## Cs3SbS3 (R3m)
r²SCAN results
remark: without LO-TO splitting
highest optical phonon frequency at Γ: 337 1/cm